Calculated properties

Ga4AlSb5 (space group I-4) by mBJ -> calculated band gap Eg 1.12 eV [experiment: Al0.2Ga0.8Sb (alloy, F-43m): band gap 0.94 eV (300 K, cast ingot, p-type 8.6e17 to 2.8e18 cm-3, optical)]
Fe4O5 (space group Cmcm, No. 63) by PBE -> calculated band gap Eg 0.00 eV